DFT results

VOF (space group P4₁2₁2), transition: Curie by r²SCAN+U fit to orders -> mean-field estimate of the Curie point from Jij fitted to spin-configuration energies 225 K, Curie-Weiss temperature from energy mapping 225 K, magnon bandwidth W from a fit to the energies of magnetic configurations 98 meV, spin-wave stiffness constant from a fit to the energies of magnetic configurations 102 meV Å²; vs expt.: VOF (rutile, P42/mnm): Curie-Weiss temperature -10 K